Simulation summary

Compound & Space group & System & Functional & e²qQ/h for ⁶⁹Ga [MHz] & Atomic spin population (Voronoi partitioning) [electrons] \\
\hline
wurtzite GaN & P6$_3$mc, no. 186 & P atom occupying a N lattice site paired with a Ca atom occupying a Ga lattice site, charge 0, spin 1/2, about C3v symmetry, nucleus: Ga with 3 N at 1.91 to 1.95 Å and 1 P at 2.23 Å, 2.23 Å from the atom with the most spin, mean of 3 alike & r2SCAN on HSE06 geometries & 16.9 & 0.003 \\